DFT results

gas-phase oxidative addition NbHCp2 + H2O → NbH2Cp2(OH) / PBE0-D3(BJ)//ωB97X-D3(BJ) (remark: the same calculation in ωB97M-V missed its lab check on activation energies) / 298 K activation enthalpy for the singlet channel measured from the separated-reactant asymptote: 25.8 kJ/mol
gas-phase insertion TaH3Cp2 + GeH2 → TaH2(GeH3)Cp2 / ωB97M-V//ωB97X-D3(BJ) (remark: this method missed its lab check on activation energies) / 298 K activation enthalpy for the singlet channel measured from the separated-reactant asymptote: -81.1 kJ/mol
gas-phase reaction Hf(MeCp)2(CH3)2 + cyclo[OSiH2OSiH2OSiH2] → Hf(OSiH2OSiH2OSiH2(cyclo[C(CH3)CHCHCHCH]))(MeCp)(CH3)2, second reactant: a molecular model of a siloxane ring of three Si; surface modeled: silica / PBE0-D3(BJ)//ωB97X-D3(BJ) (remark: not checked against measurements; another of the model's groups binds in the highest saddle, which may lie too low) / 298 K activation enthalpy for the singlet channel measured from the separated-reactant asymptote: 175.0 kJ/mol
homogeneous gas-phase silylation step HfI4 + SiH2Cl2 → Hf(SiHCl2)I3 + HI / PW6B95-D3(BJ)//ωB97X-D3(BJ) (remark: not checked against measurements; the saddle lies below the separated products) / 298 K activation enthalpy for the singlet channel measured from the separated-reactant asymptote: 155.6 kJ/mol
gas-phase abstraction Ru(cod)(CO)3 + Cl → Ru(cyclo[CH2CH2CHCHCH2CHCHCH])(CO)3 + HCl, cod: 1,5-cyclooctadiene / PBE0-D3(BJ)//ωB97X-D3(BJ) (remark: the same calculation in ωB97M-V missed its lab check on activation energies) / activation enthalpy ΔH‡ at 298 K for the doublet pathway from isolated reactants: -71.1 kJ/mol
homogeneous gas-phase silylation step ReF6 + Si2Cl6 → Re(SiCl3)F5 + SiCl3F / PBE0-D3(BJ)//ωB97X-D3(BJ) (remark: not checked against measurements; strong spin-orbit coupling is left out) / activation enthalpy ΔH‡ at 298 K for the doublet pathway from isolated reactants: 231.8 kJ/mol
the gas-phase abstraction B(CH3)3 + OH → B(CH2)(CH3)2 + H2O / ωB97M-V//ωB97X-D3(BJ) (remark: this method missed its lab check on activation energies) / activation enthalpy ΔH‡ at 298 K for the doublet pathway from isolated reactants: 0.1 kJ/mol
gas-phase abstraction Ir(Me-amd)(CO)2 + O → Ir(CH3NC(CH3)NCH2)(CO)2 + OH, Me-amd: N,N'-dimethylacetamidinate / PW6B95-D3(BJ)//ωB97X-D3(BJ) (remark: the same calculation in ωB97M-V missed its lab check on activation energies) / ΔH‡(298 K) relative to separated reactants on the triplet surface: -57.9 kJ/mol